Simulation summary

Within DFT-PBEsol, orthorhombic Al<sub>2</sub>MnTe<sub>4</sub> (Fmm2) (biaxial ε<sub>∥</sub> = -1.6%, (001) plane) (remark: doubtful) is found to have a hole effective mass (harmonic mean over directions) of 0.338 mₑ. trigonal CoO<sub>9</sub>Sr<sub>3</sub>V<sub>2</sub> (P-3m1) was studied in PBE+U, where its atomic volume equals 12.0 Å³ per atom. Within PBE+U, orthorhombic NaO<sub>4</sub>TiV (Pnma) is found to have a ΔE<sub>f</sub> of -2.86 eV/atom. orthorhombic B<sub>2</sub>HfTi (Pmc2<sub>1</sub>) (biaxial ε<sub>∥</sub> = -1.5%, (001) plane) was studied in DFT-PBEsol, where its longest Hf bond length in the first coordination shell equals 2.555 Å and its strain perpendicular to the (001) plane equals 0.814 %.